Zr6FeCo5 (Cmmm, #65), (010) surface plane, 20.0 Å film by HSE06 → computed VBM–CBM gap 0.0 eV
V8Au (I4/mmm), (101) surface, 11.6 Å film by HSE06 → computed VBM–CBM gap 0.0 eV
VIrCuGa (F-43m, #216) by HSE06 (remark: doubtful) → computed VBM–CBM gap 0.8 eV
In4SSeTe4 (Cm, #8) by r2SCAN → computed VBM–CBM gap 0.0 eV